At the r²SCAN+U shifted to the HSE06 gap level, RbTl₂V₃F₁₂ (space group R3̄m) shows a direct-transition absorption onset at α = 1 × 10⁴ cm⁻¹ of 3.48 eV, a computed absorption onset relative to the band gap of 0.33 eV, a direct-transition absorption onset at α = 10 × 10⁴ cm⁻¹ of 7.00 eV, an α_dir(589 nm) of 0.00 per μm and an ideal solar cell efficiency for a 0.5 μm thick absorber with direct absorption only of 1.0 %. At the r²SCAN shifted to the HSE06 gap level, Cs₃AgCr₂O₈ (space group P3̄m1) shows a direct-transition absorption onset at α = 1 × 10⁴ cm⁻¹ of 4.20 eV, a computed absorption onset relative to the band gap of 0.05 eV, a direct-transition absorption onset at α = 10 × 10⁴ cm⁻¹ of 4.28 eV, an α_dir(589 nm) of 0.00 per μm and an ideal solar cell efficiency for a 0.5 μm thick absorber with direct absorption only of 0.0 %. At the r²SCAN shifted to the HSE06 gap + spin-orbit coupling level, Fr₂KI₃ (space group P3̄m1) shows a direct-transition absorption onset at α = 1 × 10⁴ cm⁻¹ of 4.31 eV, a computed absorption onset relative to the band gap of 0.04 eV, a direct-transition absorption onset at α = 10 × 10⁴ cm⁻¹ of 5.15 eV, an α_dir(589 nm) of 0.00 per μm and an ideal solar cell efficiency for a 0.5 μm thick absorber with direct absorption only of 0.0 %. At the r²SCAN shifted to the HSE06 gap level, KNaEuNbO₅ (space group P4/nmm) shows a direct-transition absorption onset at α = 1 × 10⁴ cm⁻¹ of 3.60 eV, a computed absorption onset relative to the band gap of 0.06 eV, a direct-transition absorption onset at α = 10 × 10⁴ cm⁻¹ of 4.43 eV, an α_dir(589 nm) of 0.00 per μm and an ideal solar cell efficiency for a 0.5 μm thick absorber with direct absorption only of 0.8 %. According to r²SCAN+rVV10 shifted to the HSE06 gap, C25H28N2O12S2 (space group P1) has a direct-transition absorption onset at α = 1 × 10⁴ cm⁻¹ of 3.47 eV, a computed absorption onset relative to the band gap of 0.04 eV, a direct-transition absorption onset at α = 10 × 10⁴ cm⁻¹ of 3.67 eV, an α_dir(589 nm) of 0.00 per μm and an ideal solar cell efficiency for a 0.5 μm thick absorber with direct absorption only of 1.4 %. At the r²SCAN+U+rVV10 shifted to the HSE06 gap level, CsCd₂VCl₈ (space group P1̄) shows a direct-transition absorption onset at α = 1 × 10⁴ cm⁻¹ of 3.01 eV, a computed absorption onset relative to the band gap of 0.11 eV, a direct-transition absorption onset at α = 10 × 10⁴ cm⁻¹ of 5.24 eV, an α_dir(589 nm) of 0.00 per μm and an ideal solar cell efficiency for a 0.5 μm thick absorber with direct absorption only of 2.8 %. At the r²SCAN+rVV10 shifted to the HSE06 gap level, C₁₉H₁₆ClNO₃ (space group P2₁) shows a direct-transition absorption onset at α = 1 × 10⁴ cm⁻¹ of 3.23 eV, a computed absorption onset relative to the band gap of 0.08 eV, a direct-transition absorption onset at α = 10 × 10⁴ cm⁻¹ of 3.28 eV, an α_dir(589 nm) of 0.00 per μm and an ideal solar cell efficiency for a 0.5 μm thick absorber with direct absorption only of 2.5 %. At the r²SCAN shifted to the HSE06 gap level, InNpO₄(OH)₂ (space group P1̄) shows a direct-transition absorption onset at α = 1 × 10⁴ cm⁻¹ of 3.35 eV, a computed absorption onset relative to the band gap of 0.22 eV, a direct-transition absorption onset at α = 10 × 10⁴ cm⁻¹ of 4.21 eV, an α_dir(589 nm) of 0.00 per μm and an ideal solar cell efficiency for a 0.5 μm thick absorber with direct absorption only of 1.6 %. At the r²SCAN+U shifted to the HSE06 gap level, Rb₃Co₂PaO₆ (space group C2/m) shows a direct-transition absorption onset at α = 1 × 10⁴ cm⁻¹ of 4.35 eV, a computed absorption onset relative to the band gap of 0.41 eV, a direct-transition absorption onset at α = 10 × 10⁴ cm⁻¹ of 4.98 eV, an α_dir(589 nm) of 0.00 per μm and an ideal solar cell efficiency for a 0.5 μm thick absorber with direct absorption only of 0.0 %. At the r²SCAN+rVV10 shifted to the HSE06 gap level, C₉H₁₆N₂O₆ (space group Cc) shows a direct-transition absorption onset at α = 1 × 10⁴ cm⁻¹ of 6.63 eV, a computed absorption onset relative to the band gap of 0.09 eV, a direct-transition absorption onset at α = 10 × 10⁴ cm⁻¹ of 7.57 eV, an α_dir(589 nm) of 0.00 per μm and an ideal solar cell efficiency for a 0.5 μm thick absorber with direct absorption only of 0.0 %. At the r²SCAN+U shifted to the HSE06 gap level, Fe₂Cr₃O₁₂ (space group P1̄) shows a direct-transition absorption onset at α = 1 × 10⁴ cm⁻¹ of 3.19 eV, a computed absorption onset relative to the band gap of 0.06 eV, a direct-transition absorption onset at α = 10 × 10⁴ cm⁻¹ of 3.35 eV, an α_dir(589 nm) of 0.00 per μm and an ideal solar cell efficiency for a 0.5 μm thick absorber with direct absorption only of 2.9 %. According to r²SCAN+rVV10 shifted to the HSE06 gap, Cs₃NbOS₃ (space group R3m) has a direct-transition absorption onset at α = 1 × 10⁴ cm⁻¹ of 3.74 eV, a computed absorption onset relative to the band gap of 0.00 eV, a direct-transition absorption onset at α = 10 × 10⁴ cm⁻¹ of 3.98 eV, an α_dir(589 nm) of 0.00 per μm and an ideal solar cell efficiency for a 0.5 μm thick absorber with direct absorption only of 0.4 %. At the r²SCAN+U shifted to the HSE06 gap level, Cd₂FeSbO₆ (space group R3) shows a direct-transition absorption onset at α = 1 × 10⁴ cm⁻¹ of 3.71 eV, a computed absorption onset relative to the band gap of 0.85 eV, a direct-transition absorption onset at α = 10 × 10⁴ cm⁻¹ of 4.06 eV, an α_dir(589 nm) of 0.00 per μm and an ideal solar cell efficiency for a 0.5 μm thick absorber with direct absorption only of 0.8 %. According to r²SCAN+U shifted to the HSE06 gap, Ca₂Gd₂NiMnO₈ (space group Cm) has a direct-transition absorption onset at α = 1 × 10⁴ cm⁻¹ of 2.86 eV, a computed absorption onset relative to the band gap of 0.06 eV, a direct-transition absorption onset at α = 10 × 10⁴ cm⁻¹ of 3.09 eV, an α_dir(589 nm) of 0.00 per μm and an ideal solar cell efficiency for a 0.5 μm thick absorber with direct absorption only of 6.2 %. At the r²SCAN shifted to the HSE06 gap level, rubidium acetylide (space group Pnma) shows a direct-transition absorption onset at α = 1 × 10⁴ cm⁻¹ of 4.98 eV, a computed absorption onset relative to the band gap of 0.11 eV, a direct-transition absorption onset at α = 10 × 10⁴ cm⁻¹ of 5.64 eV, an α_dir(589 nm) of 0.00 per μm and an ideal solar cell efficiency for a 0.5 μm thick absorber with direct absorption only of 0.0 %. According to r²SCAN+U shifted to the HSE06 gap, nickel pyrovanadate (space group P2₁/c) has a direct-transition absorption onset at α = 1 × 10⁴ cm⁻¹ of 3.93 eV, a computed absorption onset relative to the band gap of 0.09 eV, a direct-transition absorption onset at α = 10 × 10⁴ cm⁻¹ of 4.13 eV, an α_dir(589 nm) of 0.00 per μm and an ideal solar cell efficiency for a 0.5 μm thick absorber with direct absorption only of 0.1 %. According to r²SCAN shifted to the HSE06 gap, AgVOF₄ (space group P2₁/c) has a direct-transition absorption onset at α = 1 × 10⁴ cm⁻¹ of 3.32 eV, a computed absorption onset relative to the band gap of 0.02 eV, a direct-transition absorption onset at α = 10 × 10⁴ cm⁻¹ of 3.48 eV, an α_dir(589 nm) of 0.00 per μm and an ideal solar cell efficiency for a 0.5 μm thick absorber with direct absorption only of 2.1 %. According to r²SCAN+rVV10 shifted to the HSE06 gap, AgPb₂Br₅ (space group C2/c) has a direct-transition absorption onset at α = 1 × 10⁴ cm⁻¹ of 3.37 eV, a computed absorption onset relative to the band gap of 0.36 eV, a direct-transition absorption onset at α = 10 × 10⁴ cm⁻¹ of 3.96 eV, an α_dir(589 nm) of 0.00 per μm and an ideal solar cell efficiency for a 0.5 μm thick absorber with direct absorption only of 2.2 %. According to r²SCAN shifted to the HSE06 gap, nickel(II) dicyanamide (space group P4₂/mnm) has a direct-transition absorption onset at α = 1 × 10⁴ cm⁻¹ of 5.07 eV, a computed absorption onset relative to the band gap of 0.73 eV, a direct-transition absorption onset at α = 10 × 10⁴ cm⁻¹ of 5.37 eV, an α_dir(589 nm) of 0.00 per μm and an ideal solar cell efficiency for a 0.5 μm thick absorber with direct absorption only of 0.0 %. At the r²SCAN+rVV10 shifted to the HSE06 gap level, CHKN₄O (space group P2₁/c) shows a direct-transition absorption onset at α = 1 × 10⁴ cm⁻¹ of 5.09 eV, a computed absorption onset relative to the band gap of 0.06 eV, a direct-transition absorption onset at α = 10 × 10⁴ cm⁻¹ of 5.26 eV, an α_dir(589 nm) of 0.00 per μm and an ideal solar cell efficiency for a 0.5 μm thick absorber with direct absorption only of 0.0 %. At the r²SCAN+U shifted to the HSE06 gap level, K2Fe(SO4)2·6H2O (space group P21/c) shows a direct-transition absorption onset at α = 1 × 10⁴ cm⁻¹ of 6.50 eV, a computed absorption onset relative to the band gap of 2.18 eV, a direct-transition absorption onset at α = 10 × 10⁴ cm⁻¹ of 8.16 eV, an α_dir(589 nm) of 0.00 per μm and an ideal solar cell efficiency for a 0.5 μm thick absorber with direct absorption only of 0.0 %. According to r²SCAN shifted to the HSE06 gap, cadmium orthophosphate (space group P2₁/c) has a direct-transition absorption onset at α = 1 × 10⁴ cm⁻¹ of 5.46 eV, a computed absorption onset relative to the band gap of 1.40 eV, a direct-transition absorption onset at α = 10 × 10⁴ cm⁻¹ of 6.27 eV, an α_dir(589 nm) of 0.00 per μm and an ideal solar cell efficiency for a 0.5 μm thick absorber with direct absorption only of 0.0 %. At the r²SCAN+rVV10 shifted to the HSE06 gap level, Li₄ZnBr₆ (space group Cc) shows a direct-transition absorption onset at α = 1 × 10⁴ cm⁻¹ of 5.44 eV, a computed absorption onset relative to the band gap of 0.02 eV, a direct-transition absorption onset at α = 10 × 10⁴ cm⁻¹ of 5.98 eV, an α_dir(589 nm) of 0.00 per μm and an ideal solar cell efficiency for a 0.5 μm thick absorber with direct absorption only of 0.0 %. At the r²SCAN+rVV10 shifted to the HSE06 gap level, CsLiHgBr₄ (space group P2₁/m) shows a direct-transition absorption onset at α = 1 × 10⁴ cm⁻¹ of 3.37 eV, a computed absorption onset relative to the band gap of 0.03 eV, a direct-transition absorption onset at α = 10 × 10⁴ cm⁻¹ of 3.85 eV, an α_dir(589 nm) of 0.00 per μm and an ideal solar cell efficiency for a 0.5 μm thick absorber with direct absorption only of 1.8 %.